First-principles data

hexagonal Ga2O3 (space group P63/mmc, hexagonal) by r2SCAN → bulk-to-shear modulus ratio 2.53, compressional wave velocity 7.34 km/s, shear sound velocity 3.73 km/s, average sound velocity 4.18 km/s, Debye temp. 575 K, minimal lattice thermal conductivity (k_min) 1.8 W/m-K; vs lab value: Ga2O3 (C2/m): Debye temperature 738 K
Ti4N3S (space group P63/mmc) by HSE06 → computed VBM–CBM gap 0.0 eV